DFT results

Q: What does rev-vdW-DF2 give for CH3CH(CH3)OH adsorbed on Mo(110) precovered with 5.3 I per nm² (1.12 nm² cell)?
A: The closest O(ads)–Mo(surf) contact is 2.27 Å, the C-C bond length of the adsorbed species is 1.52 Å and the internal C-O bond length of the adsorbate is 1.47 Å.

Q: What does rev-vdW-DF2 give for CO₂ on Si-terminated Mo₃Si(110) with 3.0 preadsorbed CO per nm² (1.35 nm² surface supercell)?
A: The closest O(ads)–Mo(surf) contact is 2.12 Å, the closest C(ads)–Si(surf) contact is 1.93 Å, the closest C(ads)–Mo(surf) contact is 2.48 Å and the internal O-C bond length of the adsorbate is 1.30 Å.